Simulation summary

[Ag(CH2N5)(OH)]− in water, linear, singlet, ligand bound by 1 ring N; ligand, in any protonation state: 5-aminotetrazolate by B3LYP-D4/C-PCM with 12 explicit outer waters => average distance from silver to the nitrogen donor in the ligand's ring 2.093 Å, average Ag–OH bond length 2.092 Å, hydrogen-bond number NHB (donor: solute, acceptor: outer waters) 3, number of HOH···solute hydrogen bonds from the outer waters 5